Computed values

KLaF4 (space group P4/mmm, #123), temperature: 300
functional: DFT (r2SCAN)
4ph scattering rate Γ_4ph normalised by the total rate for heat-carrying modes at 300 K (BTE with r2SCAN force constants): 9 %